Calculated properties

Compound, Symmetry, Theory, Result
Sr3GeO5, I4cm, the Bethe-Salpeter equation (on r2SCAN's bands), S_1 exciton binding energy (BSE) 0.404 eV; lowest bright exciton oscillator strength for optimally polarised light 0.3 per nm³; total oscillator strength f_tot of the first bright exciton 0.17 per nm³; E(first non-dark singlet) − E(S_1) 0.000 meV; energy of the first bright exciton relative to the lowest singlet exciton 0.000 meV
CaNiSn2, Cmcm, r²SCAN, atomic volume 22.9 Å3/atom